A surface Zn atom (bonded to 4 O; 2.6 Å below the adsorbate-free surface's top heavy atom) beside intact adsorbed pyridine on amorphous InGaZnO4 with 6.9 OH groups/nm² (surface coverage 0.86 nm⁻²) was studied in HSE06 ΔSCF on r2SCAN+rVV10 geometries (remark: its lab check passed, but had no case like this; one small patch, and a learned potential made the glass; the surface is metastable, as it has a lower form; a bond of the surface opens), where its Zn 2p3/2 core-level shift with respect to the substrate line equals -0.10 eV.